Calculated properties

1. short-circuited IrO2(100)/Hf0.5Zr0.5O2(001)/IrO2(100) capacitor with a polar Pca2_1 film and O-terminated electrodes, 8 cation planes thick, ordered alloy, rutile IrO2 strained to fit the film, abrupt single-domain model, polarization counted from cubic fluorite, at the interface that the polarization points away from: r2SCAN+rVV10 (remark: not checked against measurements; the film became distorted at an interface; the film reconstructed here) Hf(film)–O(electrode) contacts per unit interface area 6.3 per nm², minimum Hf(film)–O(electrode) interatomic distance d_min 2.14 Å, average Hf(film)–O(electrode) contact distance 2.40 Å, Zr(film)–Ir(electrode) contacts per unit interface area 7.6 per nm², minimum Zr(film)–Ir(electrode) interatomic distance d_min 2.87 Å, average Zr(film)–Ir(electrode) contact distance 3.38 Å